Calculated properties

[Ni(CH₂N₅)₂(OH)(H₂O)₃]⁻(aq), octahedral, triplet, ligand bound by 2 ring N; ligand, in any protonation state: 5-aminotetrazolate / B3LYP-D4/C-PCM with 12 explicit outer waters (remark: a species may have a lower form) / mean coordination bond length ⟨Ni–N(ring)⟩ 2.094 Å / average Ni–O(hydroxide) bond length 2.056 Å / mean Ni–O(aqua) distance 2.161 Å / number of hydrogen bonds accepted from the solute by outer-shell water molecules 7 / n_HB accepted from outer-shell waters 8